DFT results

W2MoS5Te in P3m1 by r2SCAN+D3(BJ) -> energy of formation -0.82 eV per atom
B2Cl3I3 in P-6, at 1.5 GPa by GLLB-SC -> theoretical smallest direct gap 4.234 eV
thortveitite-type In2Ge2O7 in C2/m, [001]–[010] shear strain: +1.5% by r2SCAN+D3(BJ) (remark: doubtful) -> hole mass (harmonic mean over directions) 1.404 m_e
In4SbAs3Sn4S4 in R3m by r2SCAN meta-GGA -> volume 28.3 Å³ per atom
TaCoGe2 in P4/nmm by SevenNet-0 (machine-learned potential) -> bulk modulus 189 GPa
NiAuAg3In in P-6m2 by PET-OMat-S (machine-learned potential) -> elastic constant C44 7.79 GPa, Poisson's ratio (Hill average) 0.416, longitudinal speed of sound in a polycrystal 3.341 km/s, transverse speed of sound in a polycrystal 1.267 km/s, elastic Debye temperature 165.0 K
C2H12Ga2N2 in P21/c, at 4 gigapascals by rVV10 (remark: without LO-TO splitting) -> top optical phonon 3294 cm⁻¹
TiRuPtZn in F-43m by DFT-LDA -> theoretical band gap 0.00 eV
HfMnPd6 in P4/mmm by DFT-LDA (remark: without LO-TO splitting) -> top optical phonon 223 cm⁻¹
TaW4ZrN6 in P-6m2 by MACE-MPA-0 (machine-learned potential) -> shear modulus (Hill average) 148.2 GPa, Young's modulus (Hill average) 389.5 GPa, elastic constant C11 540.1 GPa, elastic constant C12 249.8 GPa, elastic constant C13 222.0 GPa, elastic constant C33 681.6 GPa
Hf3TeS5 in P31m by HSE06+D3(BJ) -> theoretical band gap 1.49 eV
MgIrRhAl in F-43m by PET-OMat-S (machine-learned potential) (remark: without LO-TO splitting) -> top optical phonon 343 cm⁻¹
Ti2Co3NiSiGe3 in P1, +2% axial strain in the [100] direction by r2SCAN meta-GGA -> density of states within about 0.2 eV of the Fermi level 0.724 states/eV per atom, energy relative to the unstrained cell 3.555 meV/atom, uniaxial stress, positive in tension 3.975 GPa
Pt2PdSe6 in P-31m by HSE06+D3(BJ) -> volume 18.9 Å³ per atom
Cs2SrTe2O8 in R-3m by HSE06+BSE -> binding energy of the lowest direct exciton 1.765 eV, energy of the lowest bright exciton 3.800 eV, refractive index at 589 nm with excitons 1.817
V2O5 in P-1 by rev-vdW-DF2 -> mean electron mass 2.88 electron masses